Simulation summary

formula & system & method & remark & result \\
\hline
a (111) superlattice of perovskite SrTiO3 and CaZrO3 & 1 and 1 cation planes in turn, stress-free, space group Pc & r2SCAN+rVV10 & not checked against measurements & Ca-site ECoN 7.2; largest deviation of Ca from its ideal lattice site 0.27 Å; average Zr–ligand bond length 2.086 Å; length of the shortest bond to any zirconium atom 2.076 Å; Zr-site ECoN 6; largest deviation of Zr from its ideal lattice site 0.03 Å \\
polar orthorhombic (Pca21) Hf0.5Zr0.5O2 with Ca on 3.12% of the cation sites and compensating vacancies on 1.56% of the O sites & clamped to the polar phase's (001) plane at +1% biaxial strain, in its own lowest orientation, one quasi-random Zr16Hf15CaO63 cell & r2SCAN+rVV10 & - & effective coordination of Ca atoms 5.9; mean bond distance of Ca to its bonded neighbours 2.304 Å; effective coordination of Hf atoms 6.7; mean bond distance of Hf to its bonded neighbours 2.132 Å; effective coordination of Zr atoms 6.6; mean bond distance of Zr to its bonded neighbours 2.146 Å \\
tetragonal (P42/nmc) Hf0.5Zr0.5O2 with Ca on 9.38% of the cation sites and compensating vacancies on 4.69% of the O sites & stress-free, one quasi-random Zr15Hf14Ca3O61 cell & r2SCAN+rVV10 & the tetragonal cell is distorted, and is tetragonal only on average; nearer to cubic than to tetragonal & effective coordination of Ca atoms 6.7; mean bond distance of Ca to its bonded neighbours 2.368 Å; effective coordination of Hf atoms 6.7; mean bond distance of Hf to its bonded neighbours 2.129 Å; effective coordination of Zr atoms 6.8; mean bond distance of Zr to its bonded neighbours 2.153 Å \\
antipolar orthorhombic (Pbca) HfO2 with Ca on 3.12% of the cation sites and compensating vacancies on 1.56% of the O sites & clamped to the polar phase's (001) plane at +3% biaxial strain, in its own lowest orientation, one quasi-random Hf31CaO63 cell & r2SCAN+rVV10 & - & effective coordination of Ca atoms 6.0; mean bond distance of Ca to its bonded neighbours 2.341 Å; effective coordination of Hf atoms 6.7; mean bond distance of Hf to its bonded neighbours 2.147 Å; effective coordination of O atoms 3.4; mean bond distance of O to its bonded neighbours 2.148 Å \\
polar orthorhombic (Pca21) ZrO2 with Ca on 3.12% of the cation sites and compensating vacancies on 1.56% of the O sites & clamped to the polar phase's (001) plane at -1% biaxial strain, in its own lowest orientation, one quasi-random Zr31CaO63 cell & r2SCAN+rVV10 & - & effective coordination of Ca atoms 5.9; mean bond distance of Ca to its bonded neighbours 2.289 Å; effective coordination of Zr atoms 6.7; mean bond distance of Zr to its bonded neighbours 2.136 Å; effective coordination of O atoms 3.4; mean bond distance of O to its bonded neighbours 2.137 Å \\
Ca-doped tetragonal (P42/nmc) HfO2 with Ca on 3.12% of cation sites and compensating vacancies on 1.56% of O sites & stress-free, Hf31CaO63 SQS supercell, one configuration & r2SCAN+rVV10 & - & effective coordination of Ca atoms 6.6; mean bond distance of Ca to its bonded neighbours 2.325 Å; effective coordination of Hf atoms 6.6; mean bond distance of Hf to its bonded neighbours 2.134 Å; effective coordination of O atoms 3.3; mean bond distance of O to its bonded neighbours 2.137 Å \\
non-polar orthorhombic (Pbcn) HfO2 with Ca on 3.12% of the cation sites, compensating vacancies on 1.56% of the O sites and uncompensated vacancies on 1.56% of the O sites & stress-free, Hf31CaO62 SQS supercell, one configuration & r2SCAN+rVV10 & - & effective coordination of Ca atoms 5.0; mean bond distance of Ca to its bonded neighbours 2.274 Å; effective coordination of Hf atoms 5.7; mean bond distance of Hf to its bonded neighbours 2.076 Å; effective coordination of O atoms 2.9; mean bond distance of O to its bonded neighbours 2.079 Å \\
Ca-substituted perovskite SrTiO3 (4 Ca on Sr sites per 8 formula units) & one quasi-random cell, (001) film clamped to the lattice of SrVO3, space group Pm & r2SCAN+rVV10 & not checked against measurements; for one orientation of the dopants & Ca-site ECoN 8.1; largest deviation of Ca from its ideal lattice site 0.24 Å; average Ti–ligand bond length 1.937 Å; length of the shortest bond to any titanium atom 1.856 Å; Ti-site ECoN 5.8; largest deviation of Ti from its ideal lattice site 0.12 Å \\
Ca-substituted perovskite SrTiO3 (4 Ca on Sr sites per 8 formula units) & one quasi-random cell, stress-free, space group Pmm2 & r2SCAN+rVV10 & not checked against measurements & Ca-site ECoN 8.2; largest deviation of Ca from its ideal lattice site 0.50 Å; average Ti–ligand bond length 1.937 Å; length of the shortest bond to any titanium atom 1.819 Å; Ti-site ECoN 5.6; largest deviation of Ti from its ideal lattice site 0.19 Å \\
Ca-doped polar orthorhombic ZrO2 (Pca2₁) with Ca on 9.38% of cation sites and charge-compensating vacancies on 4.69% of O sites & stress-free, Zr29Ca3O61 SQS supercell, one configuration & r2SCAN+rVV10 & the polar phase is strongly distorted & effective coordination of Ca atoms 6.5; mean bond distance of Ca to its bonded neighbours 2.329 Å; effective coordination of Zr atoms 6.4; mean bond distance of Zr to its bonded neighbours 2.135 Å; effective coordination of O atoms 3.3; mean bond distance of O to its bonded neighbours 2.146 Å \\
Ca-doped tetragonal (P42/nmc) Hf0.5Zr0.5O2 with Ca on 6.25% of cation sites and compensating vacancies on 3.12% of O sites & +2% biaxial strain relative to the polar phase's (001) plane, lowest-energy orientation for this phase, one Hf15Zr15Ca2O62 SQS cell & r2SCAN+rVV10 & the tetragonal cell is distorted, and is tetragonal only on average & effective coordination of Ca atoms 6.2; mean bond distance of Ca to its bonded neighbours 2.374 Å; effective coordination of Hf atoms 6.2; mean bond distance of Hf to its bonded neighbours 2.126 Å; effective coordination of Zr atoms 6.4; mean bond distance of Zr to its bonded neighbours 2.154 Å \\
Ca-doped m-HfO2 (P21/c), 9.38 cat% Ca, with 4.69% compensating O vacancies & stress-free, Hf29Ca3O61 SQS supercell, one configuration & r2SCAN+rVV10 & - & effective coordination of Ca atoms 6.3; mean bond distance of Ca to its bonded neighbours 2.338 Å; effective coordination of Hf atoms 6.4; mean bond distance of Hf to its bonded neighbours 2.112 Å; effective coordination of O atoms 3.3; mean bond distance of O to its bonded neighbours 2.121 Å \\
Ca-doped tetragonal (P42/nmc) HfO2 with Ca on 6.25% of cation sites and compensating vacancies on 3.12% of O sites & 0% biaxial strain relative to the polar phase's (111) plane, lowest-energy orientation for this phase, one Hf30Ca2O62 SQS cell & r2SCAN+rVV10 & the tetragonal cell is distorted, and is tetragonal only on average & effective coordination of Ca atoms 6.9; mean bond distance of Ca to its bonded neighbours 2.385 Å; effective coordination of Hf atoms 6.7; mean bond distance of Hf to its bonded neighbours 2.135 Å; effective coordination of O atoms 3.4; mean bond distance of O to its bonded neighbours 2.142 Å \\